Computed values

With r2SCAN+rVV10, we obtain for the band of the symmetric Si-C stretch of CH3 bonded to Si (one mode per cell) at the reacting site after the step O-H* + SiMe3(NMe2) → O-SiMe3* + HNMe2 on trimethylsilylated α-cristobalite SiO2(101) (2.4 OSiMe3/nm², 2.4 OH/nm²) (1.6 nm² cell) (remark: such values missed their lab check in r2SCAN+rVV10; one of several forms of this termination; the product may have lower forms; less sure, as it couples to atoms that were held) a ν̃_harm of 605 1/cm and a harmonic frequency with H replaced by D of 550 1/cm.